Calculated properties

amorphous In-Ga oxide (In:Ga = 1:2), O atom (neighbours Ga at 1.85 Å (which has 4 O), Ga at 1.90 Å (5 O), In at 2.13 Å (6 O)), defect-free, quenched sample 6, 1 eV broadening, energy scale calibrated to ZnO's measured peak by r2SCAN with half a core hole (remark: not checked against measurements; a learned potential made the glass) -> cross section at the 1st of 2 maxima in the O K-edge NEXAFS spectrum 1.28 Mb, O K-edge XAS peak cross-section (peak 2 of 2) 0.91 Mb
amorphous 3:2:1 indium-gallium-zinc oxide, O atom (of a hydroxyl; neighbours Zn at 2.03 Å (which has 3 O), In at 2.23 Å (6 O); H at 0.985 Å; 0.98 Å from the defect) at interstitial H (charge +1; as a hydroxyl; nearest metals Zn at 2.4 Å, In at 2.6 Å, Zn at 2.8 Å, Ga at 3.2 Å and Ga at 3.4 Å), 1 eV broadening, energy scale calibrated to ZnO's measured peak by r2SCAN with a full core hole (remark: not checked against measurements; a learned potential made the glass) -> cross section at the 1st of 4 maxima in the O K-edge NEXAFS spectrum 0.85 Mb, O K-edge XAS peak cross-section (peak 2 of 4) 0.83 Mb, O K-edge XANES peak cross-section (peak 3 of 4) 1.13 Mb, peak absorption cross section σ_peak at the oxygen K edge (4th peak out of 4) 0.39 Mb
underdense amorphous InGaZnO4 of density 5.53 g/cm³, O atom (neighbours Zn at 1.88 Å (which has 3 O), Zn at 1.93 Å (4 O), In at 2.01 Å (4 O); 3.39 Å from the defect) at an O vacancy (charge +2; the missing O was bonded to 2 In and 1 Zn; nearest metals Zn at 2.8 Å, In at 2.9 Å, Zn at 3.2 Å, In at 3.3 Å and Ga at 3.6 Å), 1 eV broadening, energy scale calibrated to ZnO's measured peak by LAK with a full core hole on r2SCAN geometries (remark: not checked against measurements; a learned potential made the glass) -> cross section at the 1st of 4 maxima in the O K-edge NEXAFS spectrum 0.87 Mb, O K-edge XAS peak cross-section (peak 2 of 4) 0.72 Mb, O K-edge XANES peak cross-section (peak 3 of 4) 0.50 Mb, peak absorption cross section σ_peak at the oxygen K edge (4th peak out of 4) 0.54 Mb
amorphous Ga-Zn oxide (Ga:Zn = 2:1), O atom (of a hydroxyl; neighbours Ga at 1.86 Å (which has 4 O), Zn at 1.93 Å (4 O); H at 1.001 Å; 1.0 Å from the defect) at interstitial H (charge +1; as a hydroxyl; nearest metals Zn at 2.3 Å, Ga at 2.4 Å, Zn at 2.6 Å, Zn at 2.8 Å and Ga at 3.1 Å), 1 eV broadening, energy scale calibrated to ZnO's measured peak by r2SCAN with half a core hole (remark: not checked against measurements; a learned potential made the glass) -> cross section at the 1st of 2 maxima in the O K-edge NEXAFS spectrum 1.45 Mb, O K-edge XAS peak cross-section (peak 2 of 2) 0.56 Mb
a-In-Ga-O (cation ratio In:Ga = 1:1), O atom (neighbours Ga at 1.84 Å (which has 4 O), Ga at 1.87 Å (5 O), Ga at 2.01 Å (5 O)), defect-free, quenched sample 5, 1 eV broadening, energy scale calibrated to ZnO's measured peak by r2SCAN with half a core hole (remark: not checked against measurements; a learned potential made the glass) -> cross section at the 1st of 3 maxima in the O K-edge NEXAFS spectrum 1.22 Mb, O K-edge XAS peak cross-section (peak 2 of 3) 0.90 Mb, O K-edge XANES peak cross-section (peak 3 of 3) 0.70 Mb